| compound | space group | case | functional | remark | result |
|---|---|---|---|---|---|
| Ta3WVC5 | Imm2 | - | WC | - | electronic density of states near the Fermi level (within about 0.2 eV) 0.448 states/eV per atom |
| Li$_{3}$AlAs$_{2}$Mo$_{2}$O$_{14}$ | P$\bar{1}$ | [001] axis strained uniaxially by +1.2% | r²SCAN+rVV10 | - | calculated E$_{gap}$ 3.2 eV |
| Al$_{2}$SeS | Pmn2$_{1}$ | - | MACE-MPA-0 (machine-learned potential) | doubtful: it relaxed to a cell whose proportions differ from the given one's by over 8%; without LO-TO splitting | maximum zone-center phonon frequency (no LO-TO splitting) 386 cm⁻¹ |
| HfTi2N3 | Immm | +2.4% uniaxial strain along [100], other dimensions held | PBE | - | electronic density of states near the Fermi level (within about 0.2 eV) 0.431 states/eV per atom; energy difference ΔE with respect to the unstrained lattice 8.302 meV atom⁻¹; σ$_{uniaxial}$ (tensile > 0) 10.74 GPa |